Simulation summary

Compound & Symmetry & Functional & Theoretical energy band gap [eV] \\
\hline
trigonal HfSeTe & P3m1, no. 156 & hybrid DFT (HSE06) & 0.43 \\
SrBe4CdAs4 & P-3m1 & hybrid DFT (HSE06) & 0.73 \\
tetragonal BiCrO$_4$ & I4$_1$/amd, no. 141 & DFT (r2SCAN) & 0.00 \\
TlAgI2 & I4/mcm & HSE06+D3 & 1.86 \\
orthorhombic Ca$_4$MgSb$_4$ & Cmce, no. 64 & hybrid DFT (HSE06) & 0.18 \\
cubic HfLiPtTl & F$\bar{4}$3m, no. 216 & hybrid DFT (HSE06) & 1.28 \\
monoclinic Cd$_3$Cl$_2$Hg$_2$S$_4$ & Cm, no. 8 & DD-RSH-CAM with spin-orbit coupling & 2.42 \\
tetragonal BeC$_2$Y$_2$ & I4/mmm, no. 139 & DFT (r2SCAN) & 0.00 \\
ScSn2NbO6 & Pc & hybrid DFT (HSE06) & 3.23 \\
InTeBr & P21/c & hybrid DFT (HSE06) & 2.52 \\
CsTl4BrF4 & Cmmm & r²SCAN+rVV10 & 3.07 \\
monoclinic LiMg$_2$Mn$_3$O$_8$ & Cm, no. 8 & r²SCAN+U & 0.79 \\